Simulation summary

compound	symmetry	system	functional	mean atomic volume [Å^3/atom]
CdZnAsI	R3m, rhombohedral	-3% biaxial strain in the (0001) plane	DFT (PBEsol)	29.1